First-principles data

According to HSE06 on r²SCAN geometries, a Zn atom (bonded to 4 O; 3.95 Å from the defect) at interstitial H (charge +1; as a hydroxyl; nearest metals Ga at 2.4 Å, Ga at 2.5 Å, In at 2.5 Å, In at 2.6 Å and Zn at 3.3 Å) in amorphous InGaZnO4 (a-InGaZnO4) (remark: such values missed their lab check; a learned potential made the glass) has a C_Q (e²qQ/h) of ⁶⁷Zn of -13.5 MHz.